DFT results

Compound, Symmetry, Method, Bulk modulus B [GPa]
intermetallic TiAlRu2, "P4/mmm, no. 123", GGA-PBEsol, 228